First-principles data

Cu₂FeSnSe₄ in I4̄2m, neutral missing tin atom (v_Sn), calculated in a cell of 32 atoms by DFT-PBEsol => N(E) within ~0.4 eV of EF 0.550 states/eV per atom, spin polarisation in the vicinity of the Fermi level -17.67 %, maximum spin magnetic moment on a single atom 2.955 μ_B
SnPtS2Se2 in P3m1, neutral Pt-on-S antisite (next to 3 Sn), 24-atom cell, from the pure elements by rev-vdW-DF2 => E_form 1.34 eV
WMoSeTe₃ in P3m1, neutral tungsten-on-molybdenum antisite defect (W_Mo), vs. pure elements, 24 atoms/cell by rev-vdW-DF2 => E_form 0.60 eV
α-cristobalite GeO2 in P41212, (001) surface, 10.8 Å film by vdW-DF => E_vac − E_CBM 5.72 eV
K2PtSi2 in P-3m1 by DFT-PBE => ΔEf -0.03 eV/atom
ordered Sn₀.₅Ge₀.₅Se₂ in C2/m, 2D sheet, 2 layers thick by PBE+D3(BJ) => ionisation energy 5.71 eV
WMoS₂Te₂ in P6̄m2, aluminum-on-molybdenum substitution (Al_Mo), substitution level 1/4 by PBE+D3(BJ) => a-axis length 3.332 Å, lattice parameter c 12.70 Å, average bond length at the dopant site (6 nearest neighbors) 2.440 Å, per-atom volume change ΔV/V0 0.120 %
FePt in R3̄m, (112̄0) slab, film thickness 6.7 Å by SevenNet-l3i5 (machine-learned potential) => surface energy γ 1.95 J/m2
SiO2 in I4/mcm, neutral O vacancy, 24-atom cell, Si-rich by DFT (LDA) (remark: doubtful: it includes the strain energy of another functional's geometry) => E_form 1.88 eV
ordered Sb₂S₁.₅Te₁.₅ in Cm by PBE+D3(BJ) => a-axis length 19.25 Å, unit-cell edge length b 4.071 Å, lattice parameter c 7.032 Å, crystal density 5.871 g/cm³, mean NN distance 2.819 Å, lattice angle β of the conventional cell 97.37 degrees
CuPt-ordered Ga₀.₅Al₀.₅As, (112̄0) slab, film thickness 8.0 Å by DFT (LDA) => E_vac − E_CBM 4.17 eV
IrPd in P4/mmm by PET-OMat-S (machine-learned potential) => Voigt–Reuss–Hill shear modulus 117.0 GPa, isotropic Young's modulus in the Voigt–Reuss–Hill (VRH) scheme 303.6 GPa, alloy formation energy referenced to the Fm3̄m phases of palladium and iridium 170.9 meV atom⁻¹, ν_VRH 0.297, speed of sound (longitudinal, polycrystalline) 4.916 km s⁻¹, vt (polycrystal) 2.640 km s⁻¹
orthorhombic GeSe, 2D sheet, 1 layer thick by SCAN (remark: doubtful) => hole conductivity effective mass (directional harmonic mean) 0.176 mₑ
Ag₄Cu₄Zn₃Cd in Pmm2 by DFT-PBEsol => N(E) within ~0.4 eV of EF 0.340 states/eV per atom
Ge4Si in C2/m, (100) surface, 5.8 Å film, hydrogen-capped by DFT-PBE => ionisation energy 4.97 eV
HgTaO₃ in Pm3̄m, neutral missing tantalum atom (v_Ta), vs. pure elements, 40 atoms/cell by vdW-DF2 (remark: doubtful: it includes the strain energy of another functional's geometry) => E_form 7.56 eV
ordered In₀.₅Ga₀.₅S in R3m, 2D sheet, 2 layers thick by HSE06@PBE => calculated E_gap 2.26 eV
Na₄SiGeS₆ in Cm by DFT (r2SCAN) => me* 1.40 mₑ
In₂AlAs₂Sb in Imm2, (010) slab, film thickness 6.5 Å by DFT (LDA) (remark: doubtful) => workfunction 4.87 eV
InGaAlAsSb₂ in C222 by r²SCAN+D3(BJ) => N(E) within ~0.4 eV of EF 0.353 states/eV per atom
Ge2CO2 in I-4m2, sheet, 2 layers by PBE+D3 => cleavage energy Ecl 0.39 J/m2
PtPdGeSi in Pmc2₁ by DFT-PBE => a-axis length 3.625 Å, unit-cell edge length b 6.172 Å, lattice parameter c 5.729 Å, crystal density 10.42 g/cm³, mean NN distance 2.461 Å, min. internuclear distance 2.411 Å
Pb2SnSe2Te in Imm2, (010) surface, 9.3 Å film by DFT-PBEsol => E_vac − E_CBM 3.88 eV
PbB2GeO6 in R-3, Zn substituting for B, 1 in 8 by DFT-PBEsol => a-axis length 4.849 Å, lattice parameter c 16.55 Å, average bond length at the dopant site (3 nearest neighbors) 1.930 Å, per-atom volume change ΔV/V0 1.837 %